rhombohedral Ra2EuBiO6 (radium europium bismuth oxide) in R-3; r2SCAN shifted to the HSE06 gap; refractive index extrapolated to infinite wavelength 1.98; high-frequency relative permittivity 3.91; index of refraction at 589 nm 2.02; Δn(λ → ∞) 0.024; optical birefringence at 589 nm 0.035; Abbe's number 29
orthorhombic Cl2Cs2F4Os in Fmmm; r2SCAN+rVV10 shifted to the HSE06 gap; refractive index extrapolated to infinite wavelength 1.70; high-frequency relative permittivity 2.89; index of refraction at 589 nm 1.73; Δn(λ → ∞) 0.163; optical birefringence at 589 nm 0.186; direct optical absorption onset E_onset at 1 μm⁻¹ 3.32 eV